First-principles data

We ran binary-encounter-Bethe (BEB) theory on Hartree-Fock orbitals with an ωB97M-V threshold on gaseous CrO(OH) (name: hydroxooxochromium) (remark: not checked against measurements; its ionization threshold is unsure; Hartree-Fock's electronic state may differ from DFT's) and found that its electron-impact ionization rate constant (Maxwellian EEDF, Te = 2 eV) is 1e-16 m³/s, its electron-impact ionization rate constant (Maxwellian EEDF, Te = 3 eV) is 8.7e-16 m³/s, its electron-impact ionization rate constant (Maxwellian EEDF, Te = 5 eV) is 6.1e-15 m³/s and its electron-impact ionization rate constant (Maxwellian EEDF, Te = 10 eV) is 3.5e-14 m³/s.
We ran binary-encounter-Bethe (BEB) theory on Hartree-Fock orbitals with an ωB97M-V threshold on gaseous BCl3(thf) (name: trichloro(tetrahydrofuran)boron) (remark: not checked against measurements) and found that its electron-impact ionization rate constant (Maxwellian EEDF, Te = 2 eV) is 3.4e-16 m³/s, its electron-impact ionization rate constant (Maxwellian EEDF, Te = 3 eV) is 3.3e-15 m³/s, its electron-impact ionization rate constant (Maxwellian EEDF, Te = 5 eV) is 2.4e-14 m³/s and its electron-impact ionization rate constant (Maxwellian EEDF, Te = 10 eV) is 1.4e-13 m³/s.
When gaseous SeMe(NHMe) (name: methyl(methylamido)selenium) is calculated with binary-encounter-Bethe (BEB) theory on Hartree-Fock orbitals with an ωB97M-V threshold (remark: not checked against measurements), the electron-impact ionization rate constant (Maxwellian EEDF, Te = 2 eV) is 5.7e-16 m³/s, the electron-impact ionization rate constant (Maxwellian EEDF, Te = 3 eV) is 3.7e-15 m³/s, the electron-impact ionization rate constant (Maxwellian EEDF, Te = 5 eV) is 2e-14 m³/s and the electron-impact ionization rate constant (Maxwellian EEDF, Te = 10 eV) is 9.2e-14 m³/s.
We ran binary-encounter-Bethe (BEB) theory on Hartree-Fock orbitals with an ωB97M-V threshold on gaseous SiF (name: fluorosilylidyne radical) (remark: not checked against measurements) and found that its electron-impact ionization rate constant (Maxwellian EEDF, Te = 2 eV) is 5.7e-16 m³/s, its electron-impact ionization rate constant (Maxwellian EEDF, Te = 3 eV) is 2.7e-15 m³/s, its electron-impact ionization rate constant (Maxwellian EEDF, Te = 5 eV) is 1.1e-14 m³/s and its electron-impact ionization rate constant (Maxwellian EEDF, Te = 10 eV) is 4.1e-14 m³/s.
We ran binary-encounter-Bethe (BEB) theory on Hartree-Fock orbitals with an ωB97M-V threshold on gaseous Te(NH2) (name: amidotellurium) (remark: not checked against measurements) and found that its electron-impact ionization rate constant (Maxwellian EEDF, Te = 2 eV) is 7.5e-16 m³/s, its electron-impact ionization rate constant (Maxwellian EEDF, Te = 3 eV) is 4.2e-15 m³/s, its electron-impact ionization rate constant (Maxwellian EEDF, Te = 5 eV) is 1.9e-14 m³/s and its electron-impact ionization rate constant (Maxwellian EEDF, Te = 10 eV) is 7.5e-14 m³/s.
When gaseous NbH5 (name: niobium pentahydride) is calculated with binary-encounter-Bethe (BEB) theory on Hartree-Fock orbitals with an ωB97M-V threshold (remark: not checked against measurements; Hartree-Fock's electronic state may differ from DFT's), the electron-impact ionization rate constant (Maxwellian EEDF, Te = 2 eV) is 1.9e-16 m³/s, the electron-impact ionization rate constant (Maxwellian EEDF, Te = 3 eV) is 1.8e-15 m³/s, the electron-impact ionization rate constant (Maxwellian EEDF, Te = 5 eV) is 1.2e-14 m³/s and the electron-impact ionization rate constant (Maxwellian EEDF, Te = 10 eV) is 6e-14 m³/s.
When gaseous AuF2 (name: gold difluoride) is calculated with binary-encounter-Bethe (BEB) theory on Hartree-Fock orbitals with an ωB97M-V threshold (remark: not checked against measurements; its ionization threshold is unsure; Hartree-Fock's electronic state may differ from DFT's), the electron-impact ionization rate constant (Maxwellian EEDF, Te = 2 eV) is 2.6e-17 m³/s, the electron-impact ionization rate constant (Maxwellian EEDF, Te = 3 eV) is 3.8e-16 m³/s, the electron-impact ionization rate constant (Maxwellian EEDF, Te = 5 eV) is 4e-15 m³/s and the electron-impact ionization rate constant (Maxwellian EEDF, Te = 10 eV) is 3e-14 m³/s.
We ran binary-encounter-Bethe (BEB) theory on Hartree-Fock orbitals with an ωB97M-V threshold on gaseous CF3Cl (name: chlorotrifluoromethane) (remark: not checked against measurements) and found that its electron-impact ionization rate constant (Maxwellian EEDF, Te = 2 eV) is 3.9e-17 m³/s, its electron-impact ionization rate constant (Maxwellian EEDF, Te = 3 eV) is 4.9e-16 m³/s, its electron-impact ionization rate constant (Maxwellian EEDF, Te = 5 eV) is 4.5e-15 m³/s and its electron-impact ionization rate constant (Maxwellian EEDF, Te = 10 eV) is 3.2e-14 m³/s.
We ran binary-encounter-Bethe (BEB) theory on Hartree-Fock orbitals with an ωB97M-V threshold on gaseous WBr4 (name: tungsten tetrabromide) (remark: not checked against measurements; Hartree-Fock's electronic state may differ from DFT's) and found that its electron-impact ionization rate constant (Maxwellian EEDF, Te = 2 eV) is 6.6e-16 m³/s, its electron-impact ionization rate constant (Maxwellian EEDF, Te = 3 eV) is 4.9e-15 m³/s, its electron-impact ionization rate constant (Maxwellian EEDF, Te = 5 eV) is 3.1e-14 m³/s and its electron-impact ionization rate constant (Maxwellian EEDF, Te = 10 eV) is 1.5e-13 m³/s.
We ran binary-encounter-Bethe (BEB) theory on Hartree-Fock orbitals with an ωB97M-V threshold on gaseous Ti(OtBu) (name: (tert-butoxo)titanium) (remark: not checked against measurements; Hartree-Fock's electronic state may differ from DFT's; a ground state's spin is unsure) and found that its electron-impact ionization rate constant (Maxwellian EEDF, Te = 2 eV) is 2.2e-15 m³/s, its electron-impact ionization rate constant (Maxwellian EEDF, Te = 3 eV) is 8.9e-15 m³/s, its electron-impact ionization rate constant (Maxwellian EEDF, Te = 5 eV) is 3.5e-14 m³/s and its electron-impact ionization rate constant (Maxwellian EEDF, Te = 10 eV) is 1.3e-13 m³/s.
When gaseous SnMe(NH2)2 (name: diamido(methyl)tin) is calculated with binary-encounter-Bethe (BEB) theory on Hartree-Fock orbitals with an ωB97M-V threshold (remark: not checked against measurements), the electron-impact ionization rate constant (Maxwellian EEDF, Te = 2 eV) is 6.6e-16 m³/s, the electron-impact ionization rate constant (Maxwellian EEDF, Te = 3 eV) is 3.9e-15 m³/s, the electron-impact ionization rate constant (Maxwellian EEDF, Te = 5 eV) is 2e-14 m³/s and the electron-impact ionization rate constant (Maxwellian EEDF, Te = 10 eV) is 9.3e-14 m³/s.
When gaseous SiMe3(nPr) (name: trimethyl(propyl)silane) is calculated with binary-encounter-Bethe (BEB) theory on Hartree-Fock orbitals with an ωB97M-V threshold (remark: not checked against measurements), the electron-impact ionization rate constant (Maxwellian EEDF, Te = 2 eV) is 3.2e-16 m³/s, the electron-impact ionization rate constant (Maxwellian EEDF, Te = 3 eV) is 3.1e-15 m³/s, the electron-impact ionization rate constant (Maxwellian EEDF, Te = 5 eV) is 2.3e-14 m³/s and the electron-impact ionization rate constant (Maxwellian EEDF, Te = 10 eV) is 1.3e-13 m³/s.
When gaseous Ni(CO)2(CNMe) (name: dicarbonyl(methyl isocyanide)nickel) is calculated with binary-encounter-Bethe (BEB) theory on Hartree-Fock orbitals with an ωB97M-V threshold (remark: not checked against measurements; its ionization threshold is unsure; Hartree-Fock's electronic state may differ from DFT's), the electron-impact ionization rate constant (Maxwellian EEDF, Te = 2 eV) is 3.8e-16 m³/s, the electron-impact ionization rate constant (Maxwellian EEDF, Te = 3 eV) is 2.3e-15 m³/s, the electron-impact ionization rate constant (Maxwellian EEDF, Te = 5 eV) is 1.4e-14 m³/s and the electron-impact ionization rate constant (Maxwellian EEDF, Te = 10 eV) is 7.8e-14 m³/s.
When gaseous TeH(SiH3) (name: hydrido(silyl)tellurium) is calculated with binary-encounter-Bethe (BEB) theory on Hartree-Fock orbitals with an ωB97M-V threshold (remark: not checked against measurements), the electron-impact ionization rate constant (Maxwellian EEDF, Te = 2 eV) is 6.1e-16 m³/s, the electron-impact ionization rate constant (Maxwellian EEDF, Te = 3 eV) is 4e-15 m³/s, the electron-impact ionization rate constant (Maxwellian EEDF, Te = 5 eV) is 2.1e-14 m³/s and the electron-impact ionization rate constant (Maxwellian EEDF, Te = 10 eV) is 9.1e-14 m³/s.
We ran binary-encounter-Bethe (BEB) theory on Hartree-Fock orbitals with an ωB97M-V threshold on gaseous i-C3F7CN (name: heptafluoroisobutyronitrile) (remark: not checked against measurements) and found that its electron-impact ionization rate constant (Maxwellian EEDF, Te = 2 eV) is 2.3e-17 m³/s, its electron-impact ionization rate constant (Maxwellian EEDF, Te = 3 eV) is 3.8e-16 m³/s, its electron-impact ionization rate constant (Maxwellian EEDF, Te = 5 eV) is 4.6e-15 m³/s and its electron-impact ionization rate constant (Maxwellian EEDF, Te = 10 eV) is 4.2e-14 m³/s.
When gaseous SiCl2(NHMe2) (name: dichloro(dimethylamine)silicon) is calculated with binary-encounter-Bethe (BEB) theory on Hartree-Fock orbitals with an ωB97M-V threshold (remark: not checked against measurements), the electron-impact ionization rate constant (Maxwellian EEDF, Te = 2 eV) is 6.6e-16 m³/s, the electron-impact ionization rate constant (Maxwellian EEDF, Te = 3 eV) is 4.4e-15 m³/s, the electron-impact ionization rate constant (Maxwellian EEDF, Te = 5 eV) is 2.6e-14 m³/s and the electron-impact ionization rate constant (Maxwellian EEDF, Te = 10 eV) is 1.3e-13 m³/s.
When gaseous ZrBr (name: zirconium monobromide) is calculated with binary-encounter-Bethe (BEB) theory on Hartree-Fock orbitals with an ωB97M-V threshold (remark: not checked against measurements; Hartree-Fock's electronic state may differ from DFT's; a ground state's spin is unsure), the electron-impact ionization rate constant (Maxwellian EEDF, Te = 2 eV) is 1.6e-15 m³/s, the electron-impact ionization rate constant (Maxwellian EEDF, Te = 3 eV) is 7.6e-15 m³/s, the electron-impact ionization rate constant (Maxwellian EEDF, Te = 5 eV) is 3.1e-14 m³/s and the electron-impact ionization rate constant (Maxwellian EEDF, Te = 10 eV) is 1.1e-13 m³/s.
We ran binary-encounter-Bethe (BEB) theory on Hartree-Fock orbitals with an ωB97M-V threshold on gaseous AlMe(NEtMe) (name: (ethylmethylamido)(methyl)aluminium) (remark: not checked against measurements) and found that its electron-impact ionization rate constant (Maxwellian EEDF, Te = 2 eV) is 9.9e-16 m³/s, its electron-impact ionization rate constant (Maxwellian EEDF, Te = 3 eV) is 5.4e-15 m³/s, its electron-impact ionization rate constant (Maxwellian EEDF, Te = 5 eV) is 2.7e-14 m³/s and its electron-impact ionization rate constant (Maxwellian EEDF, Te = 10 eV) is 1.3e-13 m³/s.
When gaseous SiMe2(NMe2)2 (name: bis(dimethylamino)dimethylsilane) is calculated with binary-encounter-Bethe (BEB) theory on Hartree-Fock orbitals with an ωB97M-V threshold (remark: not checked against measurements), the electron-impact ionization rate constant (Maxwellian EEDF, Te = 2 eV) is 6.8e-16 m³/s, the electron-impact ionization rate constant (Maxwellian EEDF, Te = 3 eV) is 4.8e-15 m³/s, the electron-impact ionization rate constant (Maxwellian EEDF, Te = 5 eV) is 3e-14 m³/s and the electron-impact ionization rate constant (Maxwellian EEDF, Te = 10 eV) is 1.6e-13 m³/s.
When gaseous Hf(MeCp)2(OMe) (name: methoxobis(methylcyclopentadienyl)hafnium) is calculated with binary-encounter-Bethe (BEB) theory on Hartree-Fock orbitals with an ωB97M-V threshold (remark: not checked against measurements; Hartree-Fock's electronic state may differ from DFT's), the electron-impact ionization rate constant (Maxwellian EEDF, Te = 2 eV) is 3e-15 m³/s, the electron-impact ionization rate constant (Maxwellian EEDF, Te = 3 eV) is 1.4e-14 m³/s, the electron-impact ionization rate constant (Maxwellian EEDF, Te = 5 eV) is 6.3e-14 m³/s and the electron-impact ionization rate constant (Maxwellian EEDF, Te = 10 eV) is 2.7e-13 m³/s.
When gaseous SnCp2 (name: bis(cyclopentadienyl)tin) is calculated with binary-encounter-Bethe (BEB) theory on Hartree-Fock orbitals with an ωB97M-V threshold (remark: not checked against measurements), the electron-impact ionization rate constant (Maxwellian EEDF, Te = 2 eV) is 1.7e-15 m³/s, the electron-impact ionization rate constant (Maxwellian EEDF, Te = 3 eV) is 9.9e-15 m³/s, the electron-impact ionization rate constant (Maxwellian EEDF, Te = 5 eV) is 4.9e-14 m³/s and the electron-impact ionization rate constant (Maxwellian EEDF, Te = 10 eV) is 2.1e-13 m³/s.
When gaseous ZrCl3(NC4H8) (name: trichloro(pyrrolidino)zirconium) is calculated with binary-encounter-Bethe (BEB) theory on Hartree-Fock orbitals with an ωB97M-V threshold (remark: not checked against measurements; Hartree-Fock's electronic state may differ from DFT's), the electron-impact ionization rate constant (Maxwellian EEDF, Te = 2 eV) is 4e-16 m³/s, the electron-impact ionization rate constant (Maxwellian EEDF, Te = 3 eV) is 3.7e-15 m³/s, the electron-impact ionization rate constant (Maxwellian EEDF, Te = 5 eV) is 2.7e-14 m³/s and the electron-impact ionization rate constant (Maxwellian EEDF, Te = 10 eV) is 1.6e-13 m³/s.
When gaseous GeMe(vinyl) (name: methyl(vinyl)germanium) is calculated with binary-encounter-Bethe (BEB) theory on Hartree-Fock orbitals with an ωB97M-V threshold (remark: not checked against measurements), the electron-impact ionization rate constant (Maxwellian EEDF, Te = 2 eV) is 6.8e-16 m³/s, the electron-impact ionization rate constant (Maxwellian EEDF, Te = 3 eV) is 4.2e-15 m³/s, the electron-impact ionization rate constant (Maxwellian EEDF, Te = 5 eV) is 2.2e-14 m³/s and the electron-impact ionization rate constant (Maxwellian EEDF, Te = 10 eV) is 9.6e-14 m³/s.
We ran binary-encounter-Bethe (BEB) theory on Hartree-Fock orbitals with an ωB97M-V threshold on gaseous Ru(CO)2(NH3) (name: amminedicarbonylruthenium) (remark: not checked against measurements; Hartree-Fock's electronic state may differ from DFT's) and found that its electron-impact ionization rate constant (Maxwellian EEDF, Te = 2 eV) is 1.3e-15 m³/s, its electron-impact ionization rate constant (Maxwellian EEDF, Te = 3 eV) is 6.2e-15 m³/s, its electron-impact ionization rate constant (Maxwellian EEDF, Te = 5 eV) is 2.7e-14 m³/s and its electron-impact ionization rate constant (Maxwellian EEDF, Te = 10 eV) is 1.1e-13 m³/s.